Q: What does r2SCAN give for La<sub>4</sub>Au<sub>3</sub>O<sub>4</sub>Cl (Amm2)?
A: The hole mass (along c) is 0.84 m_e, the hole mass (along b) is 1.6 m_e and the hole mass (along a) is 4.0 m_e.

Q: What does r2SCAN give for Rb<sub>2</sub>PbZr<sub>3</sub>O<sub>8</sub> (R3m)?
A: The hole mass (in the ab plane) is 6.8 m_e and the hole mass (along c) is 1.6 m_e.

Q: What does r²SCAN+rVV10 give for C<sub>12</sub>H<sub>8</sub>CoN<sub>4</sub>O<sub>2</sub> (P2<sub>1</sub>/c)?
A: The hole mass (normal to the bc plane) is 11 m_e.

Q: What does r²SCAN+rVV10 give for KGdMgS<sub>3</sub> (P2<sub>1</sub>/m)?
A: The hole mass (at 5° from a) is 1.4 m_e, the hole mass (along b) is 3.1 m_e and the hole mass (at 5° from the normal to the ab plane) is 9.1 m_e.

Task: estimate the r2SCAN result for Cu3Zn(P2O7)2 (P21/c).
Answer: hole mass (along b) 50 m_e

Task: estimate the r²SCAN+rVV10 result for At2Br (C2).
Answer: hole mass (along b) 1.2 m_e, hole mass (at 12° from c) 1.3 m_e and hole mass (at 12° from the normal to the bc plane) 2.4 m_e

Q: What does r2SCAN give for FrReO<sub>4</sub> (I4<sub>1</sub>/a)?
A: The hole mass (in the ab plane) is 12 m_e.

Task: estimate the r2SCAN result for CuSeF<sub>6</sub> (P-1).
Answer: hole mass (at 9° from the normal to the ac plane) 0.68 m_e, hole mass (at 12° from [101]) 2.1 m_e and hole mass (at 5° from [10−1]) 3.7 m_e

Task: estimate the r2SCAN result for CaSn2O5 (Cmcm).
Answer: hole mass (along c) 1.6 m_e and hole mass (along a) 12 m_e

Q: What does r2SCAN give for RbLiSiH<sub>6</sub> (P312)?
A: The hole mass (in the ab plane) is 2.0 m_e and the hole mass (along c) is 1.3 m_e.

Task: estimate the r²SCAN+rVV10 result for CeH2Cl6 (C2/c).
Answer: hole mass (along b) 5.9 m_e, hole mass (at 4° from the normal to the bc plane) 10 m_e and hole mass (at 4° from c) 11 m_e

Task: estimate the r2SCAN result for Cu<sub>3</sub>F<sub>8</sub> (P2<sub>1</sub>/c).
Answer: hole mass (at 18° from the normal to the bc plane) 22 m_e, hole mass (along b) 33 m_e and hole mass (at 18° from c) 36 m_e